First-principles data

MACE-MPA-0 (machine-learned potential) predicts that ordered Rb0.5K0.5Ba0.5Sr0.5I3 (space group #146) has a Debye temperature (elastic) of 95.65 K.

PBEsol predicts that ordered K0.5Na0.5CuSe (space group #164) ((0001) plane strained biaxially by -2%) has a total energy per atom referenced to zero strain of 9.194 meV/atom and a half-trace of the in-plane stress tensor (compression negative) of -3.568 GPa.

optPBE-vdW predicts that Be3HgS2Se2 (space group #42) has a cell volume per atom of 18.8 Å³/atom.

PBEsol gives NiPt3Al8 (space group #221) an isotropic aggregate V_P of 5.192 km s⁻¹, a polycrystalline shear wave velocity of 2.508 km s⁻¹ and a Debye temperature (elastic) of 329.4 K.

r2SCAN predicts that HfV2C2 (space group #71) has a cell volume per atom of 12.0 Å³/atom.

PET-OMAD-S (machine-learned potential) predicts that ordered K0.25Na0.25Li0.5BeSb0.25P0.75 (space group #8) has a formation energy from the elements of -0.39 eV per atom.

PET-MAD-S 1.6 (machine-learned potential) gives NbTiMo4 (space group #156) (remark: without LO-TO splitting) a highest Γ-point phonon frequency of 247 1/cm.

r2SCAN gives YPd6Ga (space group #123) a cell volume per atom of 15.9 Å³/atom.

r2SCAN+D4 predicts that Al3BN4 (space group #215) has a cell volume per atom of 9.2 Å³/atom.

r2SCAN predicts that Sc6AsP2Se3 (space group #12) has a formation energy from the elements of -1.80 eV per atom.

PET-OMAD-S (machine-learned potential) gives Cd4Hg2STe5 (space group #156) a formation energy from the elements of -0.29 eV per atom.

r2SCAN gives CsH (space group #160) (remark: without LO-TO splitting) a highest Γ-point phonon frequency of 727 1/cm.

AM05 gives ordered Sc0.75In0.25N (space group #215) a maximum zone-centre vibrational frequency of the computational cell of 612.4 1/cm and an energy relative to the composition-weighted average of InN and ScN in their F-43m forms of -3.388 meV/atom.

BEEF-vdW predicts that Sn2Se5 (space group #12) has an electron effective mass of 0.23 mₑ.

r2SCAN predicts that HfPb2GeO8 (space group #35) has a density of 8.868 g/cm³, a nearest-neighbor distance averaged over all atoms of 1.993 Å, a lattice parameter along the a axis of 6.769 Å, a length of lattice vector b of 6.776 Å, a unit cell dimension c of 6.479 Å and a mean bond length between the Pb site and its 6 nearest neighbours of 2.170 Å.

WC gives AgSnCl3 (space group P1) a hole effective mass (harmonic mean over directions) of 1.374 mₑ.